First-principles data

Calculations on a Ta substitutional (Ta_Si) in Si (charge -1, spin 1, about Td symmetry, nucleus: Si with 4 Si at 2.35 to 2.36 Å, 7.72 Å from the atom with the most spin, mean of 12 alike) with DFT-HSE06 yield a net spin on the atom (in its Voronoi cell) of 0.002 electrons.